Compound & Space group & Theory & Volumetric mass density [g/cm³] & Signed distance to the hull of all other phases (positive above) [meV per atom] & Cohesive energy per atom [eV per atom] \\
\hline
trigonal Ni$_2$BaF$_6$ & P-31m & DFT (r2SCAN) & 4.50 & 32 & 4.74 \\